According to HSE, InMg₂PN₄ in Pmn2₁ has an E_form of -0.74 eV per atom.
According to r²SCAN, a Zn₇CdTl₂₄Cl₄₀(112) slab in I-4m2 has a surface energy per unit area of 0.16 J/m².
According to r²SCAN, Mg₇Si₈O₂₄ in C2/m has a theoretical density of 2.86 g/cm^3, an energy relative to the most stable decomposition products of 50 meV per atom and an E_coh of 5.95 eV per atom.
According to HSE06 with spin-orbit coupling, ScB₃O₆ in Ibam has a calculated energy gap of 5.86 eV.
According to r2SCAN+rVV10, Zn₄CdTe₄S in I-4 has a rigidity modulus of 24 GPa and an elastic modulus of 62 GPa.
At the derived from HSE06, and from the study of self-trapping (r2SCAN, with the carrier's self-interaction removed), with any spin-orbit correction level, TiZr₃Sr₄O₁₂ in P2₁ shows a calculated bandgap with any SOC correction, minus the depth of the electron polaron level of 3.11 eV.
According to r²SCAN, the V_O⁰ defect in Ga₂Sr₃O₆ in I4/mmm (O-rich limit) has a defect formation energy of 4.68 eV.
According to r2SCAN+rVV10, the (201) surface of Ga3AsTeSe2 in Cm has a surface energy per unit area of 0.61 J/m².
According to r²SCAN, a post-perovskite calcium iridate(130) slab has a r²SCAN adsorption energy of H of -0.87 eV, a r²SCAN adsorption energy of CH₃ of -0.08 eV and a difference in adsorption energy (H minus CH₃) at the r2SCAN level of -0.79 eV.
At the HSE level, UBaSi₂O₈ in Cmcm shows a calculated direct gap E_g^dir of 4.69 eV.
At the r²SCAN level, HfMo2Al4 in I4/mmm shows a current spin polarization (I_maj − I_min)/(I_maj + I_min) of 0.00 %, a minimum plasma frequency over all directions of 3.18 eV, a maximum plasma frequency over all directions of 3.50 eV, a resistivity–MFP product of 20.5 10⁻¹⁶ Ω m², a ρ × λ (best axis) of 19.1 10⁻¹⁶ Ω m² and a worst-axis ρλ product of 21.3 10⁻¹⁶ Ω m².
According to r²SCAN, PdCd₈Ag₁₆Si₇O₃₂ in P1 has an E_form of -1.32 eV per atom.
At the r2SCANh level, Ti₁₅MnPb₁₆O₄₈ in Fm-3m shows a theoretical density of 8.29 g/cm^3 and an energy relative to the most stable decomposition products of 35 meV per atom.
At the r2SCANh level, Al₇InLa₈O₂₄ in R-3 (spin polarization neglected) shows a theoretical density of 6.64 g/cm^3.
At the r²SCAN level, Ni₂ScLaSi₂ in P-3m1 shows a net magnetic moment μ of 0.00 μB per atom.
At the the RPA on formation and cohesion (on r2SCAN's orbitals) level, CdSn2As2 in R-3m (remark: from white Sn) shows an ACFDT-RPA formation energy of -0.09 eV per atom.